Computed values

WHfO4 (space group I-4m2)
functional: DFT (LDA)
remark: doubtful: it includes the strain energy of another functional's geometry
E_f: -2.89 eV/atom

ordered V2CSn0.5Ge0.5 (space group P-6m2)
functional: DFT (LDA)
remark: doubtful: it includes the strain energy of another functional's geometry
E_f: -0.47 eV/atom

FeAc2NaSe6 (space group Fm-3m)
functional: hybrid DFT (HSE06)
remark: doubtful: it includes the strain energy of another functional's geometry
E_f: -1.13 eV/atom

Ag3Co2Hf3 (space group P-62m)
functional: DFT (r2SCAN)
E_f: -0.16 eV/atom